Simulation summary

RPBE ΔSCF on r2SCAN+rVV10 geometries gives a Sb atom (bonded to 3 Si) of gaseous tris(trimethylsilyl)antimony (Sb(SiMe3)3) (isolated molecule) (remark: its lab check passed, but lacked some of these elements) a Sb 3d5/2 BE shift from Sb with 3 bonded H neighbors in SbH3 vapor of -2.56 eV. binary-encounter-Bethe (BEB) theory on Hartree-Fock orbitals with an ωB97M-V threshold gives gaseous MoBr3 (name: molybdenum tribromide) (remark: not checked against measurements; Hartree-Fock's electronic state may differ from DFT's) a maximum of the total ionization cross section σ_ion(E) for electron collisions of 15.8 Å² and an electron kinetic energy at the ionisation cross-section peak (E_peak) of 65 eV. HSE06 on r2SCAN+rVV10 geometries predicts that cubic zinc-blende GaN with 8.33% of the cations substituted by Ca and 8.33% by Si (no applied stress, one SQS realization with cell contents Ga40Ca4Si4N48) (remark: this method missed its lab check) has a calculated band-gap energy (counting any defect levels) of 2.7 eV. PBE0-D3(BJ)//ωB97X-D3(BJ) gives the gas-phase dissociative electron attachment e⁻ + CF3CHO → CF3 + HCO⁻ (parent molecule: trifluoroacetaldehyde) (remark: not checked against measurements) a thermodynamic threshold energy at 0 K of 3.16 eV. scalar-relativistic r2SCAN predicts that the isolated neutral Sc–Sb diatomic system (lowest state found, V(r)/(Z_1Z_2e²/4πε_0r)) (remark: not checked against measurements) has a V(r)/[Z₁Z₂e²/(4πε₀r)] at a separation of 1.2 Å of 0.00602, a V(r)/[Z₁Z₂e²/(4πε₀r)] at a separation of 1.3 Å of 0.00437, a V(r)/[Z₁Z₂e²/(4πε₀r)] at a separation of 1.4 Å of 0.00314, a V(r)/[Z₁Z₂e²/(4πε₀r)] at a separation of 1.5 Å of 0.00225, a V(r)/[Z₁Z₂e²/(4πε₀r)] at a separation of 1.6 Å of 0.00161 and a V(r)/[Z₁Z₂e²/(4πε₀r)] at a separation of 1.8 Å of 0.000678. PBE0-D3(BJ) on r2SCAN+rVV10 geometries gives one N2 molecule in BPSG dielectric containing three boron and two phosphorus atoms per 14 silicon atoms (represented by Si28B6P4O75) (bottleneck of one simulation box, ring composition Si9B2O11, nearest atom of the unperturbed glass 1.99 Å from the center, minimum guest–host separation r(N···B) = 2.56 Å) (remark: not checked against measurements; the glass is a bond-switching model) a percolation barrier for permeation through the glass, measured from the free gas of 0.97 eV and a bottleneck energy of the easiest diffusion path through the glass, relative to the most stable site of 1.18 eV. HSE06 on r2SCAN+rVV10 geometries predicts that monoclinic (P21/c) ZrO2 with Al on 12.5% of the cation sites and Ta on 12.5% of the cation sites (stress-free, one quasi-random Zr24Al4Ta4O64 cell) (remark: not checked against measurements) has an E_HOMO − E_HOMO(polar Pca2_1 phase), anion-aligned of 0.02 eV and a ΔE_CBM vs polar Pca21 phase (anion alignment) of -0.26 eV. RPBE//rev-vdW-DF2 gives the reaction SiFI2* → SiFI* + I* on Ni-terminated δ-Ni2Si(100) (axes b < a < c) (remark: not checked against measurements; an adsorbate has partly split) a ΔEr (each adsorbed species calculated separately) of -0.56 eV. LAK on r2SCAN geometries gives a Ga atom (neighbours O at 1.83, 1.89 and 1.96 Å; H at 1.57 Å; nearest metal Ga at 3.00 Å; 1.57 Å from the defect) at an O vacancy holding two H (charge +2; as one H on metal and a hydroxyl; the missing O was bonded to 1 Ga and 2 Zn; nearest metals Ga at 1.8 Å, Zn at 2.5 Å, Zn at 2.8 Å, In at 3.1 Å and Ga at 3.7 Å) in low-density a-InGaZnO4 (ρ = 4.75 g/cm³) (remark: such values missed their lab check; a learned potential made the glass) a ⁷¹Ga C_Q of 32.3 MHz and an asymmetry parameter η of the electric field gradient tensor of 0.69. HSE06-D3//r2SCAN+rVV10 gives EtSH adsorbed on bare monoclinic ZrO2(-111) (adsorbed without dissociation, 0.75/nm²) (remark: not checked against measurements) an adsorption energy, negative when adsorption is favourable of -1.20 eV. HSE06 on r2SCAN+rVV10 geometries gives the 5-cation-layer free-standing (210) slab of NaCl-type MgO (Fm-3m) (clean surface) (remark: not checked against measurements; the k-mesh can miss a band edge) a mean IE of the two faces of 6.14 eV, an electron affinity averaged over both surfaces of 1.99 eV and a calculated band-gap energy (counting any surface states) of 4.2 eV. HSE06-D3(BJ)//r2SCAN+rVV10 gives a full inhibitor layer of ethanol (bound by EtOH + OH* → C2H5O* + H2O) on amorphous Ta2O5 with 4.7 OH/nm² (grafting density 4.7 molecules/nm², 1.27 nm² simulation cell) (remark: r2SCAN+rVV10 missed its lab check on layers' densities and losses; one patch of a glass that a learned potential made; the slab has a lower form) an average reaction energy per molecule of -0.27 eV and a ΔE_rxn for re-adsorbing the most weakly bound molecule of 0.12 eV. ωB97M-V//ωB97X-D3(BJ) predicts that the Br-loss channel forming BiBr2⁻ in DEA to gaseous BiBr3 (remark: not checked against measurements) has a thermodynamic threshold energy at 0 K of -0.06 eV. detailed balance with unit sticking on rev-vdW-DF2 predicts that Co(CO)4/CoAl(110) with mixed Al/Co termination (remark: this method missed its lab check on binding energies; some starts fell apart, so it may be short-lived) has a log10(k_des/s⁻¹) at 200 °C of -22.2, a log10(k_des/s⁻¹) at 300 °C of -15.1 and a log10(k_des/s⁻¹) at 400 °C of -10.2. ωB97M-V//ωB97X-D3(BJ) gives gaseous GaMe(OtBu) (name: (tert-butoxo)(methyl)gallium) an RMS orbital radius of the additional electron in the relaxed negative ion of 2.1 Å. optB88-vdW//rev-vdW-DF2 predicts that the elementary reaction Ta(CH3O)2* + H* → Ta(CH3O)* + CH3OH* on ε-TaN(10-11) with N termination (remark: this method puts whole depositions too far uphill) has a ΔEr (each adsorbed species calculated separately) of 1.80 eV. optB88-vdW//rev-vdW-DF2 gives the (100) facet of CoSi, Co/Si-terminated, with adsorbed CN (cell cross-section 1.17 nm^2) (remark: not checked against measurements; the surface itself rearranges; at best metastable in rev-vdW-DF2; may be far too high, as forms that rebuild the surface were set aside) an adsorbate formation energy, averaged over all adsorbates at 11.9/nm², with respect to CH4(g), NH3(g) and H2(g) of 2.93 eV. rev-vdW-DF2 gives the reaction Mo(C6H6)* + O* → Mo* + cyclo[CH(O)CHCHCHCHCH]* on Mo(110) (remark: this method puts whole depositions too far uphill) a ΔEr (each adsorbed species calculated separately) of 1.88 eV. ωB97M-V//ωB97X-D3(BJ) predicts that gaseous BMe(OEt) (name: ethoxo(methyl)boron) has an RMS radius of the orbital vacated by vertical ionization of 1.5 Å. r2SCAN predicts that CaNiN (P42/mmc, no. 131) (after r2SCAN structural relaxation) has a ballistic-limit conductance per cross-sectional area, current crossing the (001) plane of 0.0653 ×10¹⁵ S/m², a ballistic-limit conductance per cross-sectional area, current crossing the (100) plane of 0.604 ×10¹⁵ S/m², a ballistic-limit conductance per cross-sectional area, current crossing the (110) plane of 0.737 ×10¹⁵ S/m², a ballistic-limit conductance per cross-sectional area, current crossing the (101) plane of 0.542 ×10¹⁵ S/m² and a ballistic-limit conductance per cross-sectional area, current crossing the (111) plane of 0.695 ×10¹⁵ S/m². transition-state theory on ωB97M-V//PBE0-D3(BJ) predicts that the gas-phase reaction Mo(MeCp)(CO)2(NO) + NH3 → Mo(NH2)(CO)2(NO) + MeCpH (remark: not checked against measurements; the saddle lies below the separated products; the barrier from the reactants' complex may be much higher) has a log10 of the effective first-order rate constant in s⁻¹ for 100 Pa of coreactant at 200 °C of -16.2, a log10 of the effective first-order rate constant in s⁻¹ for 100 Pa of coreactant at 300 °C of -13.0 and a log10 of the effective first-order rate constant in s⁻¹ for 100 Pa of coreactant at 400 °C of -10.7. HSE06 predicts that rock-salt LaSb (Fm-3m, no. 225) (after r2SCAN structural relaxation) (remark: without dispersion, so weakly bound layers or chains may lie too far apart; its Fermi surface is small, so slight doping could change this greatly) has a vF (Fermi-surface average) of 5.26 ×10⁵ m/s. rev-vdW-DF2//r2SCAN+rVV10 predicts that the reaction O-H* + Hf(MeCp)2Me(OMe) → O-Hf(MeCp)2Me* + MeOH (Hf(MeCp)2Me(OMe) = methoxo(methyl)bis(methylcyclopentadienyl)hafnium) on methylated amorphous SiO2 (a model of SiOCH), with 2.8 Si-CH3 and 1.4 OH per nm² (1.45 nm² cell) (remark: not checked against measurements; one patch of a glass that a learned potential made; the slab may have a lower form) has a ΔE, separated reactants → adsorbed products of -0.58 eV, a ΔE, separated reactants → separated products of -0.44 eV, a ΔE, separated reactants → separated products, annealed surface of -0.75 eV and a by-product desorption energy of 0.14 eV. r2SCAN-D4//ωB97X-D3(BJ) predicts that BCl2I → BClI + Cl (gas phase) (remark: not checked against measurements) has a BDE at 0 K of 4.86 eV. ωB97M-V//ωB97X-D3(BJ) gives gaseous La(iPrCp) (name: (isopropylcyclopentadienyl)lanthanum) a La 5d character of the added electron's orbital in the geometry-optimised anion of 73 %, a La 6s character of the added electron's orbital in the geometry-optimised anion of 11 %, a C 2p character of the added electron's orbital in the geometry-optimised anion of 8 %, a proportion of the added electron's orbital lying outside the occupied shells of the free atoms at the optimized anion geometry of 8 % and an RMS orbital radius of the additional electron in the relaxed negative ion of 2.2 Å. CCSD(T)//ωB97X-D3(BJ) predicts that e + OsOF → O + OsF+ + 2e (dissociative ionization, gas phase) (remark: not checked against measurements; a large triples correction) has a thermodynamic threshold energy at 0 K of 14.96 eV. HSE06 gives Y3Pd2 (R-3, no. 148) (after r2SCAN structural relaxation) (remark: a lower, magnetic state may exist) a vF (Fermi-surface average) of 2.29 ×10⁵ m/s. r2SCAN-D4//ωB97X-D3(BJ) gives the gas-phase ion-pair formation e⁻ + SiMe2(NEt2) → SiMe2⁻ + NEt2⁺ (rearranged) + e⁻ (remark: not checked against measurements) a thermodynamic threshold energy at 0 K of 7.53 eV. PBE0-D3(BJ)//ωB97X-D3(BJ) gives the F-loss channel forming SiF2Br⁻ in DEA to gaseous SiF3Br (remark: not checked against measurements) a thermodynamic threshold energy at 0 K of 3.91 eV. r2SCAN+rVV10 on rev-vdW-DF2 geometries gives an ordered monolayer of the phosphonic acid C11H26NO3P (R-PO(OH)2 → RPO3H* + H*, R = 11-aminoundecyl, H* on a surface anion) on bare Cu2O(111) (remark: this kind of calculation missed its lab check; a non-stoichiometric surface may be more stable; at one density or more, not every molecule is bonded to the surface; at one density or more, protons moved, so the layer isn't quite the equation's product; at one density or more, includes a rearrangement of the surface) a grafting density σ with the lower energy per molecule (tested at 3.23 and 4.84) of 3.23 molecules/nm². ωB97M-V//ωB97X-D3(BJ) predicts that e + IrH2F2 → F + IrH2F+ + 2e (dissociative ionization, gas phase) (remark: not checked against measurements) has a thermodynamic threshold energy at 0 K of 13.61 eV. PBEsol ΔSCF on r2SCAN+rVV10 geometries gives a C atom (bonded to H and 2 C; one of 3 alike) of intact adsorbed benzene on clean (0001) surface of ruthenium (coverage 0.99 × 10¹⁴ cm⁻²) (remark: not checked against measurements) a core-level C 1s binding-energy shift (relative to C bonded to H and 2 C in gaseous C6H6, after adding the adsorbate-free surface's work function) of -0.63 eV.